First-principles data

Task: estimate the r2SCAN result for O vacancy near the amorphous Al2O3/amorphous SiO2 interface (5.2 Å into the amorphous Al2O3 from interface 1, total charge 0, reaction: among the atoms of the O vacancy + H2, a step that breaks Al-O, Al-H, Al-H, Al-O, Al-H and Al-O and forms Al-O, Al-O, Al-O and Al-H) (remark: one path at one site in one model; the products have a lower arrangement; the end differs between HSE06 and r2SCAN; not checked against measurements).
Answer: energy of the final state relative to the neutral site alone and H2 in the gas -0.80 eV

Q: What does r2SCAN give for V_O near the a-HfO2/a-SiO2 interface, model 2 (1.2 Å into the amorphous SiO2 from interface 1, total charge 0, reaction: Si-Si + H2 → Si-H + H-Si) (remark: one path at one site in one model; an end point may not be fully relaxed; may include a change elsewhere in the stack; the products have a lower arrangement; not checked against measurements)?
A: The energy of the final state relative to the neutral site alone and H2 in the gas is 0.42 eV.